Computed values

[r2SCAN meta-GGA] strontium carbonate [Cmcm, no. 63]: E_form = -2.3 eV atom⁻¹; vs experiment: SrCO3 (Pnma): formation enthalpy -1218.4 kJ/mol (298 K)
[r2SCAN meta-GGA] Mo2YN5 [P21/c, no. 14]: E_form = -0.7 eV atom⁻¹